AgCuIn4 in #97 (uniaxial strain ∥ [001]: +1%) was studied in vdW-DF-C09, where its theoretical Eg equals 0.0 eV. Within PBE, GeHf3O8 in #65 is found to have a theoretical Eg of 2.4 eV.